Q: What does Boltzmann equation in r²SCAN give for AlAsO4 (aluminum arsenate) (Cmmm, orthorhombic) (temperature: 300)?
A: The orientation-averaged phonon thermal conductivity at room temperature from r²SCAN Boltzmann transport calculations is 48.97 W m-1 K-1, the smallest principal value of the lattice thermal conductivity tensor at room temperature from the Boltzmann transport equation with r²SCAN is 25.65 W m-1 K-1, the ratio of maximum to minimum directional lattice thermal conductivity at room temperature from the Boltzmann transport equation with the r2SCAN functional is 2.70, the mean relative phonon linewidth at room temperature (BTE, r2SCAN) is 0.78 % and the wave-like tunneling fraction of the lattice thermal conductivity at room temperature from the Boltzmann transport equation with r2SCAN is 0.70 %.

Task: estimate the Boltzmann equation in r²SCAN result for InSbSiO6 (P312) (temperature: 300).
Answer: orientation-averaged phonon thermal conductivity at room temperature from r²SCAN Boltzmann transport calculations 16.63 W m-1 K-1, minimum over directions of the r2SCAN lattice thermal conductivity (LTC) at room temperature 15.8 W m-1 K-1, ratio of maximum to minimum directional lattice thermal conductivity at room temperature from the Boltzmann transport equation with the r2SCAN functional 1.08, mean relative phonon linewidth at room temperature (BTE, r2SCAN) 0.79 % and wave-like tunneling fraction of the lattice thermal conductivity at room temperature from the Boltzmann transport equation with r2SCAN 0.91 %